crystal  space group  case  theory  remark  result
interstitial H near the interface of SiO2 on Si(111)  -  3.4 Å into the amorphous SiO2 from interface 1, bonded to 1 O at charge +1, bonded to 1 Si at charge -1  HSE06  one site in one model; a metastable level; includes a wider rearrangement of the stack; its rebonding leaves an atom further out short of a bond; the H stays a proton, with its electrons on the stack's own atoms; this method missed its lab check; includes rebonding  total mass-weighted displacement, 0/-1 19.6 amu^½ Å
β-Si3N4  P63/m  B on Si's site next to C on Si's site, net spin 2 μB at charge +1 and 1 μB at charge 0, in a metastable form at charge +1  DD-r²SCAN  -  offset ΔQ of the potential energy curve minima for charge states +1 and 0 1.40 amu^½ Å; maximum atomic displacement between charge states +1 and 0 0.21 angstrom
theta-Al2O3  C2/m  F on O's site, on the O site with 3 Al neighbours at a mean 1.79 Å, net spin 0 μB at charge +1 and 1 μB at charge 0, in a metastable form at charge +1  r2SCAN  one charge is never the lowest (negative U)  offset ΔQ of the potential energy curve minima for charge states +1 and 0 3.00 amu^½ Å; maximum atomic displacement between charge states +1 and 0 0.44 angstrom
monoclinic ZnGaInO4  P2/m  Li–F complex (Li(Zn)–F(i)), cation-ordered cell, M = 3 μB at charge +1, M = 2 μB at charge 0, metastable structure in charge state 0  DD-r²SCAN  the same atoms are lower as another defect  offset ΔQ of the potential energy curve minima for charge states +1 and 0 3.67 amu^½ Å; maximum atomic displacement between charge states +1 and 0 0.26 angstrom
InP  -  Ag substitutional on In (Ag(In)), total spin moment of 1 μB in the -1 charge state and 0 μB in the -2 charge state  DD-r²SCAN  -  offset ΔQ of the potential energy curve minima for charge states -1 and -2 2.24 amu^½ Å; maximum atomic displacement between charge states -1 and -2 0.08 angstrom
ZnO  -  Cr substitutional on Zn (Cr(Zn)), total spin moment of 2 μB in the +2 charge state and 3 μB in the +1 charge state  HSE06  -  offset ΔQ of the potential energy curve minima for charge states +2 and +1 2.24 amu^½ Å; maximum atomic displacement between charge states +2 and +1 0.19 angstrom
BN  F-43m  N on B's site, net spin 1 μB at charge -1 and 0 μB at charge -2, in a metastable form at charge -2  HISS  -  offset ΔQ of the potential energy curve minima for charge states -1 and -2 0.88 amu^½ Å; maximum atomic displacement between charge states -1 and -2 0.14 angstrom
Si  -  Zn–C complex (Zn(Si)–C(i)), net magnetization 0 μB (q = 0), 1 μB (q = -1), metastable geometry for q = 0  HSE06  the same atoms are lower as another defect  offset ΔQ of the potential energy curve minima for charge states 0 and -1 0.96 amu^½ Å; maximum atomic displacement between charge states 0 and -1 0.12 angstrom
tetragonal HfSiO4  I4_1/amd  antisite Si on the Hf sublattice (Si(Hf)), total spin moment of 1 μB in the +1 charge state and 0 μB in the 0 charge state  r2SCAN  the same atoms are lower as another defect  offset ΔQ of the potential energy curve minima for charge states +1 and 0 1.71 amu^½ Å; maximum atomic displacement between charge states +1 and 0 0.07 angstrom
hexagonal La2O3  P-3m1  N substitutional on O (N(O)), net magnetization 1 μB (q = +4), 2 μB (q = +3), metastable geometry for q = +4  DD-r²SCAN  may be a broken-symmetry spin state; one charge is never the lowest (negative U)  offset ΔQ of the potential energy curve minima for charge states +4 and +3 3.61 amu^½ Å; maximum atomic displacement between charge states +4 and +3 0.11 angstrom
Si2N2O  Cmc21  Ni on Si's site, net spin 4 μB at charge 0 and 3 μB at charge -1  HISS  the spin is unsure  offset ΔQ of the potential energy curve minima for charge states 0 and -1 1.27 amu^½ Å; maximum atomic displacement between charge states 0 and -1 0.09 angstrom
alpha-quartz SiO2  P3_221  F–H complex (F(O)–H(i)), net magnetization 0 μB (q = +2), 1 μB (q = +1), metastable geometry for q = +1  HSE06  one charge is never the lowest (negative U); the pair isn't bound at some charges  offset ΔQ of the potential energy curve minima for charge states +2 and +1 9.11 amu^½ Å; maximum atomic displacement between charge states +2 and +1 0.73 angstrom
ordered Hf0.5Zr0.5O2  Pc  Si–vacancy complex (Si(Hf)–V(O)), at an O site coordinated by 2 Hf and 1 Zr (mean distance 2.11 Å), magnetic moment 1 μB in charge state -1 and 0 μB in charge state -2  HSE06  it has rearranged away from the named sites  offset ΔQ of the potential energy curve minima for charge states -1 and -2 3.49 amu^½ Å; maximum atomic displacement between charge states -1 and -2 0.39 angstrom
H at an interstitial site near the interface between (001)-oriented bixbyite In2O3 and an amorphous Al2O3 overlayer  -  on the a-Al2O3 side, 2.1 Å from interface 1, bonds: 1 O at charge +1, 1 Al at charge -1  HSE06  one site in one model; one charge is only metastable; this method missed its lab check; includes rebonding  total mass-weighted displacement, +1/-1 11.1 amu^½ Å
single arsenic vacancy near the interface of fully strained Al0.25Ga0.75As on (001)-oriented GaAs  -  distance from interface 1 into GaAs = 6.4 Å, 4 bonds to Ga  HSE06  one site in one model; one charge is only metastable; this method missed its lab check  total mass-weighted displacement, +3/+1 14.6 amu^½ Å
GaAs  -  Nb substitutional on Ga (Nb(Ga)), total spin moment of 1 μB in the +1 charge state and 2 μB in the 0 charge state  HISS  -  offset ΔQ of the potential energy curve minima for charge states +1 and 0 1.41 amu^½ Å; maximum atomic displacement between charge states +1 and 0 0.05 angstrom
rutile TiO2  P4_2/mnm  Ti-site vacancy (V(Ti)), total spin moment of 2 μB in the 0 charge state and 1 μB in the -1 charge state  DD-r²SCAN  one charge is never the lowest (negative U); depends on the cell's size  offset ΔQ of the potential energy curve minima for charge states 0 and -1 5.91 amu^½ Å; maximum atomic displacement between charge states 0 and -1 1.02 angstrom
O_i near the a-Al2O3/a-SiO2 interface  -  on the a-Al2O3 side, 5.5 Å from interface 2, bonds: 1 O at charge +2, 2 Al at charge -2  HSE06  one site in one model; a metastable level; includes a wider rearrangement of the stack; the defect moves or rebonds away from this site; not converged with the cell's size; its depth differs with its charge; this method missed its lab check; includes rebonding  total mass-weighted displacement, 0/-1 33.0 amu^½ Å
monoclinic HfO2  P2_1/c  Nb–H complex (Nb(Hf)–H(i)), net magnetization 1 μB (q = -1), 2 μB (q = -2), metastable geometry for q = -1  HSE06  the pair isn't bound at some charges  offset ΔQ of the potential energy curve minima for charge states -1 and -2 1.62 amu^½ Å; maximum atomic displacement between charge states -1 and -2 0.13 angstrom
cubic Y2O3  Ia-3  N on O's site, net spin 1 μB at charge 0 and 0 μB at charge -1  HISS  -  offset ΔQ of the potential energy curve minima for charge states 0 and -1 2.23 amu^½ Å; maximum atomic displacement between charge states 0 and -1 0.13 angstrom
F_i near the a-HfO2/a-InGaZn4O7 interface  -  1.9 Å from interface 1 in a-HfO2, bonded to 3 Hf for q = +1 and to 4 Hf for q = -1  HSE06  one site in one model; includes a wider rearrangement of the stack; involves a charge at which the stack's own anions bond to each other; the defect moves or rebonds away from this site; this method missed its lab check; includes rebonding  total mass-weighted displacement, +1/-1 22.4 amu^½ Å
β-Ga2O3  -  N–H complex (N(O)–H(i)), O site type: 3 × Ga at mean 1.87 Å, spin polarization 0 μB at q = +2 and 1 μB at q = +1, metastable minimum used for q = +1  HISS  one charge is never the lowest (negative U); the pair isn't bound at some charges  offset ΔQ of the potential energy curve minima for charge states +2 and +1 4.31 amu^½ Å; maximum atomic displacement between charge states +2 and +1 0.59 angstrom
GaP  -  Cu substitutional on Ga (Cu(Ga)), total spin moment of 1 μB in the -1 charge state and 0 μB in the -2 charge state  DD-r²SCAN  -  offset ΔQ of the potential energy curve minima for charge states -1 and -2 1.62 amu^½ Å; maximum atomic displacement between charge states -1 and -2 0.06 angstrom
ZnSe  -  Ti substitutional on Zn (Ti(Zn)), total spin moment of 0 μB in the +2 charge state and 1 μB in the +1 charge state  DD-r²SCAN  -  offset ΔQ of the potential energy curve minima for charge states +2 and +1 2.39 amu^½ Å; maximum atomic displacement between charge states +2 and +1 0.09 angstrom
tetragonal TiSrO3  I4/mcm  Ru substitutional on Ti (Ru(Ti)), total spin moment of 2 μB in the +2 charge state and 3 μB in the +1 charge state  r2SCAN  depends on the cell's size; may include a distortion of the host itself  offset ΔQ of the potential energy curve minima for charge states +2 and +1 1.38 amu^½ Å; maximum atomic displacement between charge states +2 and +1 0.06 angstrom
an In dangling bond (backed by two As and one O) near the interface of HfO2 on In-terminated InAs(001)  -  0.2 Å into the InAs from interface 1, the upper cation-terminated (001) face of InAs against HfO2  HSE06  one site in one model; one charge is only metastable; this method failed its lab check on Si and SiC; includes rebonding  total mass-weighted displacement, +1/-1 19.8 amu^½ Å
CuAu-type In0.5Ga0.5As  -  Ta substitutional on Ga (Ta(Ga)), total spin moment of 0 μB in the +2 charge state and 1 μB in the +1 charge state  DD-r²SCAN  -  offset ΔQ of the potential energy curve minima for charge states +2 and +1 1.48 amu^½ Å; maximum atomic displacement between charge states +2 and +1 0.05 angstrom
interstitial O near the interface of SiO2 on Si0.5Ge0.5(001) strained to Si  -  0.9 Å into the Si0.5Ge0.5 from interface 2, bonded to 1 Ge + 1 Si at charge 0, bonded to 2 Si at charge -2  HSE06  one site in one model; one charge is only metastable; its rebonding leaves an atom further out short of a bond; its depth differs with its charge; this method missed its lab check; includes rebonding  total mass-weighted displacement, 0/-2 19.6 amu^½ Å
AlN  -  C substitutional on Al (C(Al)), total spin moment of 1 μB in the +2 charge state and 0 μB in the +1 charge state  DD-r²SCAN  -  offset ΔQ of the potential energy curve minima for charge states +2 and +1 3.80 amu^½ Å; maximum atomic displacement between charge states +2 and +1 0.64 angstrom
cubic ZnS  -  Zn-site vacancy (V(Zn)), total spin moment of 1 μB in the -1 charge state and 0 μB in the -2 charge state  DD-r²SCAN  one charge is never the lowest (negative U)  offset ΔQ of the potential energy curve minima for charge states -1 and -2 3.11 amu^½ Å; maximum atomic displacement between charge states -1 and -2 0.22 angstrom
GaN  -  Li–Mg complex (Li(Ga)–Mg(Ga)), total spin moment of 1 μB in the -2 charge state and 0 μB in the -3 charge state  HSE06  the pair isn't bound at some charges  offset ΔQ of the potential energy curve minima for charge states -2 and -3 1.70 amu^½ Å; maximum atomic displacement between charge states -2 and -3 0.21 angstrom
bixbyite In2O3  Ia-3  Te on O's site, net spin 1 μB at charge +3 and 0 μB at charge +2, in a metastable form at charge +3  DD-r²SCAN  it has rearranged away from the named sites; one charge is never the lowest (negative U)  offset ΔQ of the potential energy curve minima for charge states +3 and +2 9.28 amu^½ Å; maximum atomic displacement between charge states +3 and +2 0.61 angstrom